Computed values

We ran r²SCAN on BaPbCl₄ [P4/mmm] and found that its volume per atom is 30.7 Å3/atom.
When Fe₄Ir₂GaSn [P-4m2] is calculated with GGA-PBEsol, the volume per atom is 13.3 Å3/atom.
We ran r²SCAN on Ni2AgPt4 [Imm2] and found that its volume per atom is 14.5 Å3/atom.
When CsRb₂MnO₄ [I-42m] (at 0.5 gigapascals) is calculated with rMS-RPBEl, the volume per atom is 23.3 Å3/atom.
When VPt₃Se₆Te₂ [P3m1] (uniaxially strained by +1% along [11-20]) is calculated with r2SCAN+D3(BJ), the volume per atom is 21.8 Å3/atom.
When InAlB₂P₄ [P3m1] (biaxial ε∥ = -4.5%, (0001) plane) is calculated with r²SCAN, the volume per atom is 15.8 Å3/atom.
We ran r²SCAN on Re8Ge [I4/mmm] and found that its volume per atom is 14.8 Å3/atom.
When RuNiPd₄ [Amm2] is calculated with GGA-PBEsol, the volume per atom is 13.8 Å3/atom.
We ran GGA-PBEsol on LaScOS₂ [P4/nmm] and found that its volume per atom is 19.6 Å3/atom.
When SrAgPb [P-62m] is calculated with vdW-DF2, the volume per atom is 32.0 Å3/atom.
When ZrTi₅S₈ [Cmmm] is calculated with GGA-PBEsol, the volume per atom is 16.5 Å3/atom.
When Ti₈Co₃Cu [C222] is calculated with r²SCAN, the volume per atom is 14.9 Å3/atom.